First-principles data

HSE run on monoclinic AlNbO₄, V_O⁰ center, O-rich finished: defect formation enthalpy ΔH_f = 5.83 eV
r²SCAN run on ScCrGe₂ [Pbam, No. 55], V_Sc⁰ center, Sc-rich finished: defect formation enthalpy ΔH_f = 3.04 eV
r2SCAN+rVV10 run on Ag2CdSnSe3S [Cm], neutral Se vacancy, Se-rich finished: defect formation enthalpy ΔH_f = 1.59 eV
r2SCAN+rVV10 run on FeTeSe [P213], neutral Se vacancy, Se-rich finished: defect formation enthalpy ΔH_f = 3.18 eV
r2SCAN+rVV10 run on MgZn2S3 [Cmc21], neutral Zn vacancy, Zn-rich finished: defect formation enthalpy ΔH_f = 4.73 eV
r²SCAN run on CuHg₂InSe₄ [Cm, No. 8], V_Cu⁰ center, Cu-rich finished: defect formation enthalpy ΔH_f = 0.59 eV
r2SCAN+rVV10 run on Cd2GeSe4 [I-4], neutral Se vacancy, Se-rich finished: defect formation enthalpy ΔH_f = 2.14 eV
r2SCAN+rVV10 run on cubic Mg₃N₂, V_N⁰ center, N-rich finished: defect formation enthalpy ΔH_f = 3.97 eV
r2SCAN+rVV10 run on Ag₂MgGeTe₄ [I4̄2m, No. 121], V_Te⁰ center, Te-rich finished: defect formation enthalpy ΔH_f = 1.79 eV
r²SCAN run on BaAg₃Ga₂ [Cmcm, No. 63], V_Ba⁰ center, Ba-rich finished: defect formation enthalpy ΔH_f = 2.44 eV
r²SCAN run on BaRu3O9 [P21/m], neutral O vacancy, O-rich finished: defect formation enthalpy ΔH_f = 0.84 eV
r²SCAN run on BaPbGeO₄ [P2₁2₁2₁, No. 19], V_O⁰ center, O-rich finished: defect formation enthalpy ΔH_f = 3.73 eV